Calculated properties

1. Ba$_8$Ag$_3$Au$_2$ intermetallic (space group Cmmm): r2SCAN minimum Ba–Au interatomic distance 3.42 Å, minimum Ba–Ag interatomic distance 3.48 Å